Formula	Symmetry	Method	Remark	Energy of mixing ΔE_mix (reference states: Cs2NiBi2 and Rb2NiBi2, both in space group Cmcm) [meV/atom]
Cs3RbNi2Bi4	Amm2	HSE06	doubtful: it includes the strain energy of another functional's geometry	-6.435